DFT results

Ga$_{4}$O$_{2}$(BO$_{4}$)(BO$_{3}$) (Pmn2$_{1}$, orthorhombic) was studied in r2SCAN, where its ε$_{∞}$ (r2SCAN) equals 3.09.

Within r2SCAN, the (130) surface of Sr2La2O5 (Cmcm) (on: anion) is found to have an anion-site hydrogen adsorption energy ΔE$_{ads}$ of 0.27 eV.

A gallium dopant on a phosphorus site in LaP$_{7}$ (P2$_{1}$/c, monoclinic) was studied in the study of a defect (r2SCAN, against HSE06's band edges), where its defect formation energy for a midgap Fermi level, minimized over the allowed atomic chemical potentials equals 1.76 eV.

In the lab, IrO2 (P42/mnm) shows a density of 11.66 g/cm³ (tetragonal). rutile iridium oxide was studied in PBEsol, where its calculated density equals 11.81 g/cm³, its energy above the convex hull of competing phases equals -191 meV/atom and its DOS(E$_{F}$) equals 0.46 per eV per atom.

Within r2SCAN, Ba$_{2}$BiScO$_{6}$ (Fm$\bar{3}$m, cubic) is found to have a formation energy from the elements of -2.7 eV per atom.

hollandite-type manganese dioxide was studied in r2SCAN+U+rVV10, where its shear modulus equals 44 GPa and its E-modulus equals 120 GPa.

As measured, SiTe2 (phase not stated) has a density of 4.39 g/cm³. silicon ditelluride (SiTe$_{2}$) (Fdd2, orthorhombic) was studied in r2SCAN+rVV10, where its calculated density equals 4.43 g/cm³, its energy above the convex hull of competing phases equals 24 meV/atom and its cohesive energy per atom equals 3.33 eV per atom.

Within r2SCAN, La$_{17}$Sn$_{6}$VO$_{36}$ (P1, triclinic) (remark: the magnetic order is undecided) is found to have a net spin moment of 0.0 μB per atom.

The (01$\bar{1}$2) facet of Sc$_{2}$In$_{4}$O$_{9}$ (P$\bar{3}$c1, trigonal) was studied in r2SCAN, where its depth of the conduction band minimum below the vacuum level in semilocal DFT equals 3.18 eV and its VBM depth below vacuum (semi-local functional) equals 6.24 eV.

Within r2SCAN+U+rVV10, nickel tellurite (NiTeO$_{3}$) (Pnma, orthorhombic) is found to have a cell volume per atom of 12 Å³ per atom.

La$_{2}$W$_{19}$O$_{57}$ (P$\bar{1}$, triclinic) was studied in a learned potential, harmonic, on a structure that the potential relaxed and DFT didn't, where its MLIP-predicted lowest ω$_{opt}$(Γ) (< 0 if imaginary) equals -12 cm⁻¹, its highest Γ-point phonon frequency without LO-TO splitting (machine-learning potential) equals 1008 cm⁻¹, its lowest cell-doubling zone-boundary phonon frequency (MLIP, imaginary modes shown as negative) equals -55 cm⁻¹, its largest imaginary phonon frequency from a machine-learning potential (given as negative, 0 if none) equals -55 cm⁻¹ and its highest phonon wavenumber calculated with a machine-learning force field equals 1041 cm⁻¹.

Zr$_{2}$Ir$_{3}$Si$_{4}$ (Cmce, orthorhombic) was studied in PBEsol, where its calculated density equals 10.72 g/cm³, its energy above the convex hull of competing phases equals -8 meV/atom and its DOS(E$_{F}$) equals 0.31 per eV per atom.

The (112) surface of LaAl11 (I41/amd) was studied in r2SCAN, where its surface formation energy equals 0.9 J/m².

Within r2SCAN, MgZr$_{2}$In$_{3}$ (Cmmm, orthorhombic) is found to have a net spin moment of 0.0 μB per atom.

Within r2SCAN, umangite (Cu$_{3}$Se$_{2}$) (remark: the magnetic order is undecided) is found to have a net spin moment of 0.1 μB per atom.

Within r2SCAN+rVV10, the (0001) facet of Pt$_{17}$BO$_{36}$ (P$\bar{3}$m1, trigonal) is found to have a surface formation energy of 0.1 J/m².

Y3NiTe (C2/m) was studied in r2SCAN, where its calculated density equals 5.76 g/cm³, its energy above the convex hull of competing phases equals 37 meV/atom, its cohesive energy per atom equals 4.63 eV per atom and its DOS(E$_{F}$) equals 0.79 per eV per atom.

β-lutetium borate was studied in r2SCAN, where its formation energy from the elements equals -3.3 eV per atom.

Within the study of doping limits (r2SCAN, against HSE06's band edges), Ag$_{4}$P$_{2}$S$_{7}$ (C2/c, monoclinic) is found to have an n-type Fermi-level pinning position below the conduction band edge of 1.73 eV.

Li$_{2}$Mn$_{2}$Si$_{2}$O$_{7}$ (Ama2, orthorhombic) was studied in r2SCAN+U, where its calculated density equals 3.43 g/cm³ and its energy above the convex hull of competing phases equals 32 meV/atom.

Gallium dissolved at low concentration in hexagonal ditantalum nitride (P$\bar{3}$1m, trigonal) was studied in r2SCAN, where its Ga solution enthalpy equals 2.13 eV, its dissolution energy of gallium at saturation equals 2.48 eV and its misfit volume of Ga equals 0.1 Å³.

The (101) facet of BiIn$_{4}$Te$_{3}$ (I4/mmm, tetragonal) was studied in RPBE (remark: perhaps lowered by a distortion), where its surface formation energy equals 0.1 J/m².

Within RPBE, the (001) facet of MnZnBi (P2$_{1}$/m, monoclinic) is found to have a RPBE-calculated oxygen adsorption energy ΔE_O* of 1.04 eV.

Within r2SCAN+U, Mg$_{2}$Cr$_{3}$O$_{8}$ (P6$_{3}$mc, hexagonal) is found to have a B$_{0}$ of 156 GPa.

wurtzite-stannite Cu$_{2}$HgSiS$_{4}$ was studied in an optimally tuned hybrid (PBE-based), where its tuned fraction of short-range exact exchange equals 26.8 % and its position variance ⟨r²⟩ − ⟨r⟩² of the tuning Wannier function equals 0.63 Å².

NdBiOS$_{2}$ (P4/nmm, tetragonal) was studied in vdW-DF3-opt2 (remark: 4f moments left out), where its net spin moment equals 0.0 μB per atom.

Sc$_{2}$Zr$_{3}$C$_{4}$ (C2/m, monoclinic) was studied in r2SCAN, where its formation energy from the elements equals -0.8 eV per atom.

A neutral antimony-site vacancy in LiSbSe$_{2}$ (Pnma, orthorhombic) (at the Sb-rich extreme) was studied in r2SCAN+rVV10, where its defect formation energy equals 2.5 eV.

Within the study of doping limits (r2SCAN, against HSE06's band edges), zircon-type lutetium orthovanadate (I4$_{1}$/amd, tetragonal) is found to have an n-type Fermi-level pinning position below the conduction band edge of -0.85 eV and a p-type Fermi-level pinning energy above the valence-band maximum of 0.91 eV.

The (001) facet of Pd$_{6}$AgHg$_{5}$ (P2/m, monoclinic) was studied in r2SCAN (remark: on (001), with the saddle 0.08 eV below the gas), where its dissociative adsorption barrier of gas-phase H$_{2}$S (r2SCAN) equals 0.00 eV.

The (31$\bar{2}$) facet of Mn$_{2}$Fe$_{3}$Al$_{3}$ (Cm, monoclinic) was studied in r2SCAN, where its surface formation energy equals 1.8 J/m².

Within r2SCAN+rVV10, CoIn3Al8Sb12 (P1) is found to have a cell volume per atom of 30 Å³ per atom.